When an In atom (with a share of the trapped electrons; neighbours O at 2.13 and 2.19 Å; nearest metal Zn at 3.25 Å; 3.08 Å from the defect) at an O vacancy holding one H (charge -1; as H on metal; the missing O was bonded to 2 In and 1 Ga; nearest metals Ga at 1.9 Å, In at 2.0 Å, In at 3.1 Å, Zn at 3.1 Å and In at 3.8 Å) in amorphous InGaZnO4 of low density (4.75 g/cm³) is calculated with DFT (r2SCAN) (remark: such values missed their lab check, which had only other elements; a learned potential made the glass; it may ionize in a larger cell; metals trap two of the electrons, and in HSE06 such forms are almost never as stable as charge +1), the quadrupole coupling C_Q of ¹¹⁵In is 454 MHz and the field-gradient asymmetry η is 0.66.